First-principles data

Formula & Symmetry & System & Functional & Remark & Highest power factor normalised by the relaxation time at 300 K [×10¹⁰ W/(m K² s)] & Highest power factor normalised by the relaxation time at 600 K [×10¹⁰ W/(m K² s)] & Highest power factor normalised by the relaxation time at 900 K [×10¹⁰ W/(m K² s)] \\
\hline
Zr$_2$FePtSb$_2$ & I-42d & n-type conduction & r2SCAN+SOC & The undoped crystal's own electrons and holes change the coefficient by 10 μV/K or more up to 10¹⁸ per cm³ at 900 K, and the second set's often at heavier doping and lower temperature too. Those values hang on the gap, and on giving electrons and holes the same relaxation time. HSE06 gives these bands a gap of 1.54 eV & 16 & 46 & 69 \\